Calculated properties

KNaF2 (space group P4/mmm) by DFT-PBEsol (remark: doubtful: the cell and its end members may not have kept one structure) -> energy of mixing from NaF and KF in the Fm-3m structure 74.12 meV/atom
KNa3F4 (space group Pm-3m) by DFT-r2SCAN (remark: doubtful: it includes the strain energy of another functional's geometry) -> energy of mixing from NaF and KF in the Fm-3m structure 79.95 meV/atom